Calculated properties

orthorhombic SrSnO3 in #74, neutral tin vacancy defect, 30-atom cell, from the pure elements by SevenNet-0 (machine-learned potential) -> formation energy 9.93 eV
ε-Ti2N, neutral nitrogen vacancy defect, 24-atom cell, Ti-rich by SevenNet-l3i5 (machine-learned potential) -> formation energy 0.58 eV
orthorhombic Ba3ZrTi2O9 in #35, neutral oxygen vacancy defect (next to 1 Ti), 30-atom cell, from the pure elements by PBE (remark: doubtful: it includes the strain energy of another functional's geometry) -> formation energy 5.57 eV
trigonal GaAl5PAs5 in #156, neutral aluminum vacancy defect (site 5 of 5), 36-atom cell, from the pure elements by LDA (remark: doubtful: it includes the strain energy of another functional's geometry) -> formation energy 1.54 eV
TiNiCd in P-62m, neutral Ti vacancy, 27-atom cell, from the pure elements by PBEsol -> formation energy 2.05 eV
trigonal WMoS3Te in #156, neutral antisite sulfur on the molybdenum sublattice, 24-atom cell, from the pure elements by PBE+D3(BJ) -> formation energy 5.84 eV
hexagonal WC in #187, neutral interstitial oxygen, 36-atom cell, C-rich by SCAN (remark: doubtful: it includes the strain energy of another functional's geometry) -> formation energy 3.17 eV
Ga2AlP3 in I-4m2, neutral Ga-on-Al antisite, 30-atom cell, from the pure elements by SevenNet-0 (machine-learned potential) -> formation energy 0.46 eV